DFT results

Formula; Symmetry; Case; Method; Remark; Substitution energy E_sub [eV]
FeCa2N2; C2/m; P-for-N substitution (PN) (next to 2 Fe), on 1 of 12 sublattice sites; MACE-MPA-0 (machine-learned potential); not the ground state; 0.50
Ruddlesden–Popper Ti2Sr3O7; I4/mmm; Re-for-Sr substitution (ReSr) (9-fold site), on 1 of 12 sublattice sites; DFT-PBEsol; -; 8.27
InGeGaTe3; P3m1; Si-for-Ga substitution (SiGa), on 1 of 4 sublattice sites; DFT-PBEsol; doubtful; 0.69
1T-SiTe2; P-3m1; I-for-Te substitution (ITe), on 1 of 36 sublattice sites; rev-vdW-DF2; doubtful: it includes the strain energy of another functional's geometry; -0.79
IrFe3; Fm-3m; Al-for-Fe substitution (AlFe) (next to 8 Fe), on 1 of 24 sublattice sites; r2SCAN+rVV10; -; -0.42
Co8WNb2Ta; P3m1; vanadium-for-Nb substitution (next to 12 Co, 1 Nb and 3 W), on 1 of 6 sublattice sites; DFT-PBEsol; -; 0.33
6H-FeBaO3; P63/mmc; Ru-for-Fe substitution (RuFe) (site 2 of 2), on 1 of 6 sublattice sites; hybrid DFT (HSE06); doubtful: it includes the strain energy of another functional's geometry; -0.20
Al2O3; Pbcn; Sb substituting for Al, 1 in 16; vdW-DF2; doubtful: it includes the strain energy of another functional's geometry; 7.79
Mn5CuS8; I-4m2; Al-for-Mn substitution (AlMn) (4-fold site), on 1 of 10 sublattice sites; hybrid DFT (HSE06); doubtful: it includes the strain energy of another functional's geometry; -0.72
TiS; P-6m2; O-for-S substitution (OS), on 1 of 18 sublattice sites; hybrid DFT (HSE06); doubtful: it includes the strain energy of another functional's geometry; -0.46
RuLa3Te2; I4/mmm; Ba-for-La substitution (BaLa) (6-fold site), on 1 of 15 sublattice sites; WC; doubtful: it includes the strain energy of another functional's geometry; 0.24
Ta2O5; Cmmm; Re-for-Ta substitution (ReTa), on 1 of 8 sublattice sites; r2SCAN+D3(BJ); -; 5.80